Computed values

crystal & symmetry & system & functional & remark & result \\
\hline
beta-Si$_{3}$N$_{4}$ & - & $\mathrm{O_{N}}$–$\mathrm{Hf_{Si}}$ pair & PBE0 & the host may rearrange around Hf_Si–O_N(-1) & (+/-) thermodynamic transition level above the valence band edge 4.19 eV; (-/3-) thermodynamic transition level above the valence band edge 4.80 eV \\
Ba$_{4}$PtTi$_{2}$O$_{10}$ & Cmce, #64 & $\mathrm{Pt_{Ba}}$ defect, site 8f at 0 0.23 0.1 & hybrid DFT (HSE06) & - & (+/0) thermodynamic transition level above the valence band edge 0.90 eV; donor ionization energy (+/0) 2.80 eV; (0/2-) thermodynamic transition level above the valence band edge 2.25 eV; (0/2-) thermodynamic transition level below the conduction band edge 1.45 eV \\
tetragonal rutile SnO$_{2}$ & - & $\mathrm{N_{O}}$–$\mathrm{In_{Sn}}$ pair & hybrid DFT (HSE06) & - & (3+/-) thermodynamic transition level above the valence band edge 1.47 eV; (3+/-) thermodynamic transition level below the conduction band edge 1.37 eV \\
2H-CuScO2 & P63/mmc & interstitial H & hybrid DFT (HSE06) & - & (+/0) thermodynamic transition level above the valence band edge 1.52 eV; donor ionization energy (+/0) 2.15 eV; acceptor ionization energy (0/-) 2.09 eV; (0/-) thermodynamic transition level below the conduction band edge 1.57 eV \\
HfSiO$_{4}$ & I4$_{1}$/amd, #141 & $\mathrm{N_{O}}$ defect & PBE0 & - & (2+/+) thermodynamic transition level above the valence band edge 1.51 eV; (+/0) thermodynamic transition level above the valence band edge 1.77 eV; acceptor ionization energy (0/-) 3.00 eV \\
BiIn$_{2}$Se$_{4}$ & P4/nnc, #126 & $\mathrm{F_{Se}}$ defect & hybrid DFT (HSE06) & - & (+/-) thermodynamic transition level above the valence band edge 1.57 eV; (+/-) thermodynamic transition level below the conduction band edge 0.72 eV \\
YCuSe$_{2}$ & C2/m, #12 & $\mathrm{N_{Se}}$ defect, site 4i at 0.38 0 0.71 & r²SCAN with HSE06 band edges & - & acceptor ionization energy (0/-) 0.04 eV; (0/-) thermodynamic transition level below the conduction band edge 1.93 eV \\
Cd$_{4}$SeS$_{3}$ & Pmn2$_{1}$, #31 & $\mathrm{S_{i}}$ defect & r²SCAN+rVV10 with HSE06 band edges & - & (2+/+) thermodynamic transition level above the valence band edge 0.23 eV; (2+/+) thermodynamic transition level below the conduction band edge 1.82 eV; (+/0) thermodynamic transition level above the valence band edge 0.52 eV; donor ionization energy (+/0) 1.52 eV \\
baddeleyite (ZrO$_{2}$) & - & $\mathrm{N_{O}}$–$\mathrm{La_{Zr}}$ pair & DFT (r2SCAN) & the host may rearrange around La_Zr–N_O(+5); La_Zr–N_O(+5) may not be converged; the host may rearrange around La_Zr–N_O(+4) & (5+/4+) thermodynamic transition level above the valence band edge -0.07 eV \\
HfSnO$_{4}$ & Cmmm, #65 & $\mathrm{Al_{Sn}}$ defect & DD-RSH-CAM & further charges may be stable & (+/0) thermodynamic transition level above the valence band edge 1.29 eV; donor ionization energy (+/0) 4.11 eV; acceptor ionization energy (0/-) 1.83 eV; (0/-) thermodynamic transition level below the conduction band edge 3.58 eV \\
BeCN2 & I-42d & Fe on Be's site & hybrid DFT (HSE06) & - & (+/0) thermodynamic transition level above the valence band edge 1.26 eV; donor ionization energy (+/0) 4.54 eV; acceptor ionization energy (0/-) 4.41 eV; (0/-) thermodynamic transition level below the conduction band edge 1.40 eV; (-/2-) thermodynamic transition level above the valence band edge 5.22 eV; (-/2-) thermodynamic transition level below the conduction band edge 0.58 eV \\
YSc$_{3}$O$_{6}$ & Ia$\bar{3}$, #206 & $\mathrm{Vac_{O}}$ defect & hybrid DFT (HSE06) & further charges may be stable & (2+/+) thermodynamic transition level above the valence band edge 3.35 eV; (2+/+) thermodynamic transition level below the conduction band edge 2.08 eV; (+/0) thermodynamic transition level above the valence band edge 4.13 eV; donor ionization energy (+/0) 1.30 eV \\
C$_{18}$H$_{32}$CdN$_{6}$O$_{8}$ & C2, #5 & $\mathrm{Cl_{O}}$ defect, site 4c at 0.07 0.29 0.31 & hybrid DFT (HSE06) & - & (+/0) thermodynamic transition level above the valence band edge 3.26 eV; donor ionization energy (+/0) 3.02 eV; acceptor ionization energy (0/-) 4.49 eV; (0/-) thermodynamic transition level below the conduction band edge 1.79 eV \\
WMoTe2Se2 & P-6m2 & interstitial H & r²SCAN+rVV10 with HSE06 band edges & - & (+/0) thermodynamic transition level above the valence band edge 1.02 eV; donor ionization energy (+/0) 0.03 eV \\
SnTe & Pnma & I on Te's site & hybrid DFT (HSE06) & - & (+/0) thermodynamic transition level above the valence band edge 0.47 eV; donor ionization energy (+/0) 0.00 eV \\
two-layer pseudowollastonite (CaSiO$_{3}$) & C2/c, #15 & $\mathrm{N_{O}}$ defect, site 8f at 0.11 0.31 0.75 & r²SCAN with HSE06 band edges & further charges may be stable & acceptor ionization energy (0/-) 2.27 eV; (0/-) thermodynamic transition level below the conduction band edge 4.27 eV \\
Ti$_{2}$Pt$_{2}$SnSi & Pm, #6 & $\mathrm{B_{Si}}$ defect, site 1a at 0.25 0 0.24 & DD-RSH-CAM & - & (+/0) thermodynamic transition level above the valence band edge 0.03 eV; donor ionization energy (+/0) 1.19 eV; acceptor ionization energy (0/-) 0.07 eV; (0/-) thermodynamic transition level below the conduction band edge 1.15 eV \\
Ca$_{6}$HfO$_{8}$ & Fm$\bar{3}$m, #225 & $\mathrm{Li_{Ca}}$ defect & hybrid DFT (HSE06) & further charges may be stable & (+/0) thermodynamic transition level above the valence band edge 0.52 eV; donor ionization energy (+/0) 5.32 eV; acceptor ionization energy (0/-) 0.71 eV; (0/-) thermodynamic transition level below the conduction band edge 5.13 eV \\
Be(H$_{2}$PO$_{2}$)$_{2}$ & P4$_{1}$2$_{1}$2, #92 & $\mathrm{Vac_{O}}$ defect, site 8b at 0.06 0.71 0.97 & DD-RSH-CAM & - & (2+/0) thermodynamic transition level above the valence band edge 4.49 eV; (2+/0) thermodynamic transition level below the conduction band edge 5.78 eV \\
θ-Al2O3 & C2/m & C on O's site, site 4i at 0.5 0 0.76 & DD-RSH-CAM & further charges may be stable & acceptor ionization energy (0/-) 5.39 eV; (0/-) thermodynamic transition level below the conduction band edge 3.30 eV; (-/2-) thermodynamic transition level above the valence band edge 7.47 eV; (-/2-) thermodynamic transition level below the conduction band edge 1.23 eV \\
spodumene (LiAlSi$_{2}$O$_{6}$) & - & $\mathrm{Vac_{Al}}$ defect & hybrid DFT (HSE06) & - & (2-/3-) thermodynamic transition level above the valence band edge 2.61 eV; (2-/3-) thermodynamic transition level below the conduction band edge 4.93 eV \\
AgBiP$_{2}$S$_{6}$ & P$\bar{1}$, #2 & $\mathrm{F_{S}}$ defect, site 2i at 0.18 0.82 0.08 & r²SCAN+rVV10 with HSE06 band edges & - & (+/-) thermodynamic transition level above the valence band edge 1.49 eV; (+/-) thermodynamic transition level below the conduction band edge 0.42 eV \\
4H-SiC & P63mc & Si on C's site next to Ti on Si's site & DFT (r2SCAN) & - & (3+/+) thermodynamic transition level above the valence band edge -0.21 eV; (+/0) thermodynamic transition level above the valence band edge 0.36 eV; acceptor ionization energy (0/-) 2.56 eV \\
Ga$_{2}$AlN$_{3}$ & Imm2, #44 & $\mathrm{C_{N}}$ defect, site 4d at 0 0.16 0.76 & r²SCAN with HSE06 band edges & - & (+/0) thermodynamic transition level above the valence band edge 0.60 eV; donor ionization energy (+/0) 3.17 eV; acceptor ionization energy (0/-) 1.42 eV; (0/-) thermodynamic transition level below the conduction band edge 2.35 eV \\
h-BN & - & $\mathrm{H_{i}}$–$\mathrm{Be_{B}}$ pair & DFT (r2SCAN) & - & (0/2-) thermodynamic transition level above the valence band edge 3.63 eV \\
KBePO$_{4}$ & Pna2$_{1}$, #33 & $\mathrm{Vac_{O}}$ defect & DD-RSH-CAM & further charges may be stable; From another starting structure this defect rearranged the whole cell, so a lower form exists, its energies are upper limits, and its levels may be wrong & (2+/+) thermodynamic transition level above the valence band edge 3.72 eV; (2+/+) thermodynamic transition level below the conduction band edge 6.41 eV; (+/0) thermodynamic transition level above the valence band edge 4.88 eV; donor ionization energy (+/0) 5.25 eV \\
CoBO$_{3}$ & R$\bar{3}$c, #167 & $\mathrm{N_{O}}$ defect & hybrid DFT (HSE06) & - & acceptor ionization energy (0/-) 2.73 eV; (0/-) thermodynamic transition level below the conduction band edge 0.53 eV \\
strontianite (SrCO3) & Pnma & S on O's site, site 4c at 0.1 0.25 0.59 & r²SCAN with HSE06 band edges & further charges may be stable & (+/0) thermodynamic transition level above the valence band edge 1.34 eV; donor ionization energy (+/0) 5.11 eV \\
Na$_{2}$PtSe$_{2}$ & Cmc2$_{1}$, #36 & $\mathrm{Vac_{Pt}}$ defect & r²SCAN with HSE06 band edges & further charges may be stable & (-/2-) thermodynamic transition level above the valence band edge 0.83 eV; (-/2-) thermodynamic transition level below the conduction band edge 1.00 eV \\
CdZn$_{3}$S$_{4}$ & P$\bar{4}$3m, #215 & $\mathrm{S_{Zn}}$ defect & r²SCAN with HSE06 band edges & - & (2+/+) thermodynamic transition level above the valence band edge 0.06 eV; (2+/+) thermodynamic transition level below the conduction band edge 2.88 eV; (+/0) thermodynamic transition level above the valence band edge 0.72 eV; donor ionization energy (+/0) 2.22 eV; acceptor ionization energy (0/-) 2.07 eV; (0/-) thermodynamic transition level below the conduction band edge 0.87 eV \\
zinc-blende ZnS & F$\bar{4}$3m, #216 & $\mathrm{As_{S}}$ defect & DD-RSH-CAM & - & acceptor ionization energy (0/-) 1.58 eV; (0/-) thermodynamic transition level below the conduction band edge 2.50 eV \\
Mg$_{2}$SnGeP$_{4}$ & I$\bar{4}$, #82 & $\mathrm{Al_{Sn}}$ defect & r²SCAN with HSE06 band edges & further charges may be stable & acceptor ionization energy (0/-) 0.15 eV; (0/-) thermodynamic transition level below the conduction band edge 2.12 eV \\